First-principles data

Q: What does r²SCAN+SOC give for the (010) Ag2GeHgSe3Te surface (Cm, monoclinic) (12.6 Å thin film) (remark: doubtful: it includes the strain energy of another functional's geometry)?
A: The surface energy per unit area is 0.28 J m-2.

Q: What does r2SCAN give for the (100) Ag3Al surface (C2/m, monoclinic) (8.0 Å thin film) (remark: doubtful: the cells may differ in a second way, such as a distortion that only some of them made, so their differences needn't come from the stated change)?
A: The surface energy per unit area is 1.10 J m-2.

Q: What does HSE06 give for Sr substituting for Ba (site 2 of 4) in Al13Ba7 (P-3m1, trigonal) (1-in-14 replacement)?
A: The density of states N(E) averaged over approximately E_F ± 0.4 eV is 0.373 states/eV per atom.

Task: estimate the TM result for the neutral Sb vacancy in AgAu5Sb (P4/mmm, tetragonal) (28-atom cell, μ_i = μ_i(pure element)) (remark: doubtful: it includes the strain energy of another functional's geometry).
Answer: formation energy 1.63 eV

Q: What does mBEEF give for the (010) surface of SrLaAgSe3 (P21/m) (8.5 Å film)?
A: The CBM depth below vacuum is 3.10 eV.

Task: estimate the PBEsol result for the (010) GaInSrZn2 surface (Imm2, orthorhombic) (8.7 Å thin film).
Answer: E_vac − E_F 3.69 eV

Q: What does r²SCAN+D3(BJ) give for a sheet of In2Po5 (C2/m) (2 layers)?
A: The VBM depth below vacuum is 4.74 eV.

Q: What does PBEsol give for Sc substituting for Zr (site 2 of 2) in HfN4TiZr2 (P3m1, trigonal) (1-in-8 replacement)?
A: The density of states N(E) averaged over approximately E_F ± 0.4 eV is 0.274 states/eV per atom.

Q: What does PET-OMAD-S (machine-learned potential) give for AlSc4Zn3 (R-3m, rhombohedral)?
A: The isotropic shear modulus μ (Hill approximation) is 42.47 GPa, the VRH Young's modulus is 107.2 GPa, the stiffness matrix element C11 is 151.4 GPa, the stiffness matrix element C12 is 46.09 GPa, the stiffness matrix element C13 is 27.37 GPa and the stiffness matrix element C33 is 170.3 GPa.

Task: estimate the r2SCAN result for the neutral P vacancy (7-fold site) in AuMgP (P3m1, trigonal) (24 atoms per supercell) (remark: doubtful).
Answer: density of states N(E) averaged over approximately E_F ± 0.4 eV 0.195 states/eV per atom

Q: What does PBEsol give for the (10-10) Cu2GePd6 surface (P-62m, hexagonal) (12.5 Å thin film)?
A: The calculated bandgap energy is 0.00 eV.

Task: estimate the r2SCAN result for S2Se3Sn4 (Cm, monoclinic).
Answer: volume per atom 26.5 Å^3/atom

Task: estimate the r²SCAN+D3(BJ) result for Au2N4TeSe (P1).
Answer: effective mass of electrons 0.79 m_e

Task: estimate the PBEsol result for Mo4NbW (Cmm2, orthorhombic).
Answer: density of states N(E) averaged over approximately E_F ± 0.2 eV 0.505 states/eV per atom

Task: estimate the HSE06 result for Ga2S2Te (I41md, tetragonal).
Answer: unit-cell parameter a 7.142 Å, cell parameter along the c axis 10.25 Å, mass density 4.206 g/cc, mean distance to the closest neighbouring atom 2.349 Å and average distance d_avg from Te to the 2 nearest atoms 2.559 Å

Q: What does PET-OMat-S (machine-learned potential) give for ScHfRhZn (P4mm)?
A: The stiffness matrix element C44 is 47.85 GPa and the Poisson's ratio (Voigt–Reuss–Hill average) is 0.354.

Task: estimate the BEEF-vdW result for B substituting for C (site 4 of 6) in C6GeSi5Sn2 (R3m, rhombohedral) (1-in-18 replacement) (remark: doubtful: it includes the strain energy of another functional's geometry).
Answer: substitutional energy -0.59 eV

Task: estimate the vdW-DF2 result for the neutral Ga vacancy in AgGaSc2 (P4/mmm, tetragonal) (32-atom cell, μ_i = μ_i(pure element)) (remark: doubtful: it includes the strain energy of another functional's geometry).
Answer: formation energy 1.27 eV

Q: What does HSE06 give for Se2SnTa (P63/mmc, hexagonal) (remark: doubtful: it includes the strain energy of another functional's geometry)?
A: The ΔH_f is -0.70 eV atom⁻¹.

Q: What does AM05 give for the (110) Ba5CaMg4 surface (P4/mmm, tetragonal) (12.2 Å thin film) (remark: doubtful: it includes the strain energy of another functional's geometry)?
A: The surface energy per unit area is 0.58 J m-2.

Q: What does r2SCAN give for P substituting for N (next to 3 Hf and 3 Sc) in Sc2HfN3 (P-3m1) (1 in 12)?
A: The unit-cell parameter a is 3.235 Å, the cell parameter along the c axis is 7.930 Å, the ⟨d⟩ from the doped site to its 6 NNs is 2.411 Å and the relative variation of the volume per atom is 4.799 %.

Q: What does r²SCAN+D3(BJ) give for a 2D sheet of In2Sb2Se3Te3 (C2/m, monoclinic) (1 monolayer)?
A: The density of states N(E) averaged over approximately E_F ± 0.2 eV is 0.378 states/eV per atom.

Q: What does HSE06 give for the (10-10) Bi2PtSr6 surface (P-62m, hexagonal) (22.9 Å thin film) (remark: doubtful: it includes the strain energy of another functional's geometry)?
A: The surface energy per unit area is 0.40 J m-2.

Task: estimate the r2SCAN result for a 2D sheet of ScSe2 (P-1, triclinic) (1 monolayer).
Answer: CBM depth below vacuum 4.39 eV